Q: What does DFT (r2SCAN) give for ZnO (zinc oxide)?
A: The formation energy is -1.66 eV per atom.
When it is measured, the formation enthalpy is -348.28 kJ/mol (zincite, 298 K).

Task: estimate the DFT-PBEsol result for a (112̄0) surface slab of ScAlN₂ (about 9 Å thick ({110} on the underlying cubic axes)).
Answer: E_vac − E_CBM 2.93 eV

Task: estimate the Stillinger-Weber (force field) result for Hg₄SeTe₂S (Pm).
Answer: B0 50 GPa

Task: estimate the PET-OMat-S (machine-learned potential) result for zero-dimensional perovskite tetracesium lead hexabromide (R3̄c).
Answer: formation energy -1.72 eV per atom